Calculated properties

[r2SCAN on r2SCAN+rVV10 geometries] AlN(0001), with three F for every four top Al atoms, surface Al atom (bonded to F and 3 N; 1.7 Å below the adsorbate-free surface's top heavy atom; one of 2 alike) beside reacted GaMe3 (split into C2H6Ga (on Al and F) and CH3 (on Al)), coverage 1.00 per nm² (remark: the slab has an unscreened polarization field; other products may be lower): Bader atomic charge q(Al) in the electronic ground state = 2.43 e, Q_Bader of Al (final state, incl. core-hole charge) = 2.79 e, max–min spread in initial-state Al 2p3/2 chemical shifts among like atoms = 0.11 eV
[r2SCAN on HSE06 geometries] sapphire (Al2O3), pair made of a calcium-for-aluminum substitution and hydrogen in an interstitial position (Ca_Al–H_i), charge +2, spin 1, about C1 symmetry, nucleus: O with 3 Al at 1.86 to 1.94 Å and 1 Ca at 2.15 Å, 2.15 Å from the atom with the most spin (remark: in a test radical the isotropic part was over 25% off the all-electron value): isotropic part of the ¹⁷O hyperfine tensor = -39.2 MHz, anisotropic part b of the ¹⁷O hyperfine interaction (A∥ = a_iso + 2b) = -31.4 MHz
[r2SCAN] amorphous oxide with a metal composition of In:Ga:Zn = 2:3:1, O atom (bonded to 1 In, 1 Ga and 1 Zn; 3.18 Å from the defect) at interstitial H (charge -1; as a hydroxyl; nearest metals Ga at 2.3 Å, Ga at 2.3 Å, Ga at 2.7 Å, In at 2.8 Å and In at 2.9 Å) (remark: such values missed their lab check; a learned potential made the glass; metals trap two of the electrons, and in HSE06 such forms are almost never as stable as charge +1): ¹⁷O quadrupolar coupling constant C_Q = 4.78 MHz, η (EFG) = 0.40
[transition-state theory on r2SCAN+rVV10] La2Si2O7 (amorphous), reaction Si-O + H2 → Si-H + H-O of one molecule with one Si-O bond, one 1.64 Å bond screened for low product energy, nearest neighbours 4 O for the attacked Si and 1 Si plus 2 La for the leaving O, whose remaining bonds lie 96° and 108° from this one (remark: not checked against measurements; a learned potential made the glass; other bonds change too; the highest of 3 saddles; includes the molecule's move from another atom, where it may react more easily; a higher saddle may lie on the way; no tunnelling or back reaction): pre-exponential factor including the ZPE term at 25 °C (log10 of the value in s⁻¹) = 13.5, pre-exponential factor including the ZPE term at 400 °C (log10 of the value in s⁻¹) = 13.0, pre-exponential factor including the ZPE term at 900 °C (log10 of the value in s⁻¹) = 12.7
[harmonic transition-state theory on rev-vdW-DF2] Cl loss from adsorbed IrCl(CO)3 to give Ir(CO)3* and Cl* on the Al/Ir termination of IrAl(110) after preadsorption of 5.9 CH3/nm², slab area 1.02 × 10⁻¹⁴ cm² per cell (remark: this method missed its lab check on clean surfaces' barriers; the saddle has no imaginary mode on a rigid slab; may be too fast, as any rise to the separated fragments isn't counted): log10(k1/s⁻¹), forward step, T = 200 °C = 8.9, log10(k1/s⁻¹), forward step, T = 300 °C = 9.6, log10(k1/s⁻¹), forward step, T = 400 °C = 10.0, log10 γ (reaction probability per gas-phase collision with the surface, no blocking by the layer, 300 °C) = 0.0
[optB88-vdW//rev-vdW-DF2] MoO(OH)Cl2* → MoOCl2* + OH* on the Mo/Si-terminated tetragonal MoSi2(110) surface (remark: this method puts whole depositions too far uphill): energy change of the surface reaction, each species adsorbed on its own = 0.00 eV
[HISS] bixbyite In2O3 (Ia-3), Ti on In's site next to a vacancy of In, on the In site with 6 O neighbours at a mean 2.18 Å and the In site with 6 O neighbours at a mean 2.19 Å, net spin 1 μB at charge +1 and 0 μB at charge 0 (remark: one charge is never the lowest (negative U); the host also self-traps holes; such values missed their lab check): emission FWHM at 0 K for hole capture in charge state 0 = 0.55 eV
[r2SCAN] TaN (P-6m2), sodium diffusion via vacancies, substitutional on the Ta site, paired with V_Ta (remark: this method missed its lab check; a structure wasn't relaxed in its final electronic state): Ea for diffusion at constant cv = 2.37 eV
[LAK on r2SCAN geometries] amorphous Ga2O3, O atom (bonded to 3 Ga at 1.83 to 2.03 Å), defect-free, quenched sample 5 (remark: such values missed their lab check; a learned potential made the glass): ¹⁷O quadrupolar coupling constant C_Q = 4.50 MHz
[r2SCAN molecular dynamics] pristine Mo(100) after an uptake of 1.3 S atoms nm⁻², recoil ejection of S from the surface, one trajectory with 7.391 eV imparted along the outward normal to the topmost atom, S, held to the surface by 5 S-Mo bonds, 0.79 nm² surface cell at 0 K: outward z-displacement of S at time 8.2 fs = 0.53 angstrom, outward z-displacement of S at time 17.5 fs = 1.07 angstrom, outward z-displacement of S at time 26.94 fs = 1.51 angstrom, outward z-displacement of S at time 41.97 fs = 2.03 angstrom, outward z-displacement of S at time 62.26 fs = 2.56 angstrom, outward z-displacement of S at time 87.19 fs = 3.07 angstrom
[harmonic transition-state theory on rev-vdW-DF2] reaction Rh(CH2CHCHCH2)(Cp)* + O* → Rh(CH2CHCHCH)(Cp)* + OH* on Rh(111) precovered with 10.2 O per nm², slab area 1.57 × 10⁻¹⁴ cm² per cell (remark: this method missed its lab check on clean surfaces' barriers; an adsorbate's ring lies on the surface, and has nearly left its metal; only an estimate, as no saddle converged; may be too fast, as any rise to the separated fragments isn't counted): 200 °C forward rate constant per site at unit coverages, log10(k/s⁻¹) = -0.7, 300 °C forward rate constant per site at unit coverages, log10(k/s⁻¹) = 2.1, 400 °C forward rate constant per site at unit coverages, log10(k/s⁻¹) = 4.0
[r2SCAN] additional lanthanum atom in the amorphous MgSiO3 matrix, in charge state +3, EF = (E_VBM + E_CBM)/2, averaged over the most favourable site per cell (remark: not checked against measurements; a learned potential made the glass): solution energy relative to bulk La = -4.55 eV, solution energy relative to a free La atom = -8.47 eV
[r2SCAN] amorphous Ga-Zn oxide (Ga:Zn = 1:2), O atom (of a hydroxyl; neighbours Zn at 1.97 Å (which has 4 O), Zn at 2.07 Å (4 O), Zn at 2.08 Å (4 O); H at 0.973 Å; 0.97 Å from the defect) at interstitial H (charge +1; as a hydroxyl; nearest metals Zn at 2.5 Å, Zn at 2.5 Å, Zn at 2.5 Å, Zn at 2.8 Å and Zn at 2.8 Å) (remark: such values missed their lab check; a learned potential made the glass): ¹⁷O quadrupolar coupling constant C_Q = -5.70 MHz, η (EFG) = 0.30
[r2SCAN+rVV10] one P atom on free-standing monolayer h-BN with a single B vacancy whose 3 rim atoms are replaced by O, at the transition state for passing through (remark: bonds of the sheet break open): frozen-sheet ν̃_harm of the highest guest mode = 526 cm-1, harmonic vib. freq. of the guest (2nd highest, frozen host) = 423 cm-1, harmonic wavenumber ν̃ of the 3rd highest guest mode (rigid sheet) = 223 cm-1
[RPBE] RhSi (P2_13), B20 structure, tension along [100], transverse stresses relaxed (remark: the same calculation in r2SCAN missed its lab check): tensile σ_ideal (first true-stress peak) = 5.61 GPa
[r2SCAN with a full core hole] amorphous oxide with a metal composition of In:Ga:Zn = 2:2:1, O atom (neighbours Ga at 1.80 Å (which has 4 O), Ga at 1.88 Å (4 O), In at 2.14 Å (5 O)), pristine, quenched model 6, 1 eV broadening, energies calibrated against the measured ZnO peak (remark: not checked against measurements; a learned potential made the glass): O K-edge XAS peak cross-section (1st of 4 peaks) = 1.01 Mb, σ_peak (O K-edge, 2nd of 4 peaks) = 1.22 Mb, O K-edge absorption cross section at the 3rd of 4 peaks = 0.38 Mb, O K-edge absorption cross section at the 4th of 4 peaks = 0.37 Mb
[HSE06] BN (F-43m), O on N's site next to a vacancy of B, charge -1, spin 1/2, about Cs symmetry, nucleus: B with 4 N at 1.52 to 1.59 Å, 1.52 Å from the atom with the most spin, mean of 2 alike (remark: in a test radical the isotropic part was over 25% off the all-electron value): isotropic ¹¹B hyperfine coupling constant = -17.8 MHz, ¹¹B anisotropic hyperfine constant b (A∥ = a + 2b) = 2.95 MHz
[PBEsol on rescaled r2SCAN geometries (VASP)] SiC (F-43m), O on C's site at the intrinsic stacking fault on (111), charge 0 (remark: not checked against measurements; the charge may not stay on the guest; a lower structure may be missing): segregation energy at the site closest to the fault plane (negative = bound) = 0.740 eV, segregation energy at the lowest-energy site near the fault (negative = bound) = 0.251 eV
[DD-PBE0 on HSE06 geometries] tetragonal SrTiO3, chromium-for-titanium substitution (Cr_Ti), charge 0, spin 1, about C1 symmetry, nucleus: O with 1 Cr at 1.81 Å, 1 Ti at 2.12 Å and 2 Sr at 2.63 to 2.67 Å, 1.81 Å from the atom with the most spin (remark: some of the distortion may be the host's own): isotropic part of the ¹⁷O hyperfine tensor = 2.10 MHz, anisotropic part b of the ¹⁷O hyperfine interaction (A∥ = a_iso + 2b) = -6.77 MHz, spin-up minus spin-down electron count in the atom's Voronoi cell = -0.002 electrons
[LAK ΔSCF on r2SCAN geometries] m-HfO2(001) between two TaN(001) contacts, Hf atom (bonded to 4 O at 1.97 to 2.20 Å and 1 C at 2.19 Å; bonded to the added C; 2.9 Å into the monoclinic HfO2(001) from the electrode's outer plane) at C on O's site (2.2 Å into the monoclinic HfO2(001) from the electrode's outer plane) in a stack (remark: atoms' shifts narrowly missed their lab check; one small model of the interface; the stack has a lower, rebuilt form; without the defect, a final state screened by an electron from the metal, up to 1 eV under the poorly screened one; a final state screened by an electron from the metal, up to 1 eV under the poorly screened one; the frozen core made Hf's shifts 21% too large in test molecules): change in the same atom's Hf 4f binding energy on introducing the defect = -0.52 eV
[TASK] O vacancy with 2 added H atoms near the amorphous HfO2/amorphous SiO2 interface, 2.7 Å into the a-HfO2 from interface 1 (remark: one site in one model; a metastable level in HSE06; the glass itself may hold the carrier; the same calculation in HSE06 missed its lab check): trap energy ET − EV for the +2/+1 transition, with respect to the a-HfO2 valence band = 4.33 eV, trap energy ET − EV for the 0/-1 transition, with respect to the a-HfO2 valence band = 4.63 eV
[HISS] V_O near the orthorhombic Hf0.5Zr0.5O2(100)/amorphous SiO2 interface, 1.8 Å into the amorphous SiO2 from interface 1, total charge 0, reaction: Si-Si + HF → Si-F + H-Si (remark: one path at one site in one model; an end point may not be fully relaxed; may include a change elsewhere in the stack; the path dips below its end; the products have a lower arrangement; not checked against measurements): reverse energy barrier = 2.05 eV, total-energy change from initial to final state = -0.24 eV
[DD-r2SCAN] c-Si, pair made of a substitutional selenium atom and oxygen in an interstitial position (Se_Si–O_i), most stable geometry for each charge state: relaxation volume ΔV_rel of the 0 charge state = 15.0 Å³, minimum dE_f/dε over defect orientations for biaxial tensile strain in the (001) plane, charge state 0 = -137 meV/%, largest (most positive or least negative) strain derivative of the formation energy among defect orientations, (001) biaxial tension, q = 0 = -78 meV/%, lowest slope of formation energy vs. tensile strain among defect orientations, uniaxial stress along [110], charge 0 = -104 meV/%, dE_f/dε for uniaxial stress ∥ [110] (ε > 0 in tension, q = 0, max. over orientations) = -21 meV/%
[PBEsol on r2SCAN geometries] CuAl2 (I4/mcm), yttrium diffusion via vacancies, substitutional on the Al site, paired with an Al vacancy, chemical potentials limited by the elemental phases or spontaneous vacancy formation, competing compounds neglected (remark: the same calculation in r2SCAN missed its lab check; an upper bound; diffusion in real samples may be far faster): Ea for diffusion, equilibrium cv, Cu-rich = 1.78 eV, Ea for diffusion, equilibrium cv, Al-rich = 2.04 eV